DFT results

HSE06 with spin-orbit coupling where it matters, averaged at 300 K, over all directions gives monoclinic CuCdAlS3 (space group Cm, no. 8) a direction-averaged hole mass from HSE06 of 0.85 m_0.